First-principles data

According to r²SCAN, an H atom (of a hydroxyl; nearest O at 0.991 and 1.78 Å; its O has Ga at 2.00 Å (which has 5 O), In at 2.22 Å (6 O), In at 2.32 Å (5 O)) at interstitial H (charge +1; as a hydroxyl; nearest metals Ga at 2.5 Å, Ga at 2.6 Å, In at 2.8 Å, Ga at 2.8 Å and In at 2.9 Å) in amorphous In-Ga mixed oxide with a molar In-to-Ga ratio of 1:5 (remark: such values missed their lab check, which had only other elements; a learned potential made the glass) has a quadrupole coupling C_Q of ²H of 0.218 MHz and a field-gradient asymmetry η of 0.05.

At the LC-ωPBE-D3(BJ)/SMD//B3LYP-D4 level, the aqueous cleavage of the Si-N bond of Si(NH2)2(OH)-NHSiH3 (a cluster model of silicon nitride) by H3PO4 (6 further explicit waters, etchant at 1 mol/L, associative path) (remark: this method missed its lab check) shows a Gibbs energy of the reactant complex relative to the separated reactants (25 °C) of -17.2 kJ/mol, a Gibbs energy of the first transition state relative to the separated reactants (Si-O forms, 25 °C) of 12.4 kJ/mol, a Gibbs energy of the first intermediate relative to the separated reactants (adduct, 25 °C) of -31.1 kJ/mol, a Gibbs energy of the second transition state relative to the separated reactants (2 H transfers, 25 °C) of -19.6 kJ/mol, a Gibbs energy of the second intermediate relative to the separated reactants (adduct, 25 °C) of -64.3 kJ/mol and a Gibbs energy of the third transition state relative to the separated reactants (Si-O forms, 25 °C) of -20.3 kJ/mol.

At the RPBE on r2SCAN geometries level, Ir substituting for C in tungsten monocarbide (WC) [P-6m2] (remark: not checked against measurements) shows a solution energy (against bulk Ir and diamond) of 7.76 eV.

According to RPBE on r2SCAN+rVV10 geometries, a short-circuited Pt(111)/wurtzite Al0.86B0.14N(0001)/Pt(111) capacitor (8 cation planes thick, ordered alloy with zigzag chains of the rarer cation, fcc Pt strained to fit the film, abrupt single-domain model) (remark: the same calculation in r2SCAN+rVV10 missed its lab check; an electrode reconstructed; includes any change in the interface's bonding) has a change in the electron barrier on polarization switching (pointing away from the electrode minus toward it) of 0.03 eV.